First-principles data

When ZnBeSi2N4 in Pc is calculated with r²SCAN, without spin-orbit coupling, over all directions, the electron effective mass is 0.41 mₑ.
We ran HSE06 hybrid DFT on Fe$_2$Ca$_{11}$N$_{10}$ in Cm and found that its calculated E$_{gap}$ is 1.6 eV.
We ran r2SCAN meta-GGA on URh2Sn in I4/mmm and found that its calculated E$_{gap}$ is 0.0 eV.
When Sn3Te2Se in P-3m1 is calculated with HSE06 with spin-orbit coupling, the ΔE$_g$ (smallest vertical gap minus band gap, HSE06 with SOC) is 0.01 eV and the E$_g$(HSE06) − E$_g$(HSE06+SOC) is -0.10 eV.
We ran r2SCAN meta-GGA on Sn$_3$Ba$_2$O$_8$ in C2/m and found that its density is 5.97 g cm⁻³, its formation energy with respect to competing phases is 44 meV/atom and its cohesion energy is 5.06 eV per atom.
When Sr7PbTa16O48 in Cm is calculated with HSEsol, the magnetization M is 0.0 μ_B/atom.
We ran HSE06 hybrid DFT on SnPt$_3$K$_2$Se$_6$ in R$\bar{3}$m and found that its calculated E$_{gap}$ is 1.6 eV.
We ran r2SCAN meta-GGA on the (10$\bar{1}$1) Ta$_2$Ba$_3$O$_8$ surface in R$\bar{3}$m (remark: about 1.9 eV more on a face of like energy) and found that its semi-local DFT electron affinity (EA) is -0.16 eV and its ionisation potential from a semi-local functional is 5.06 eV.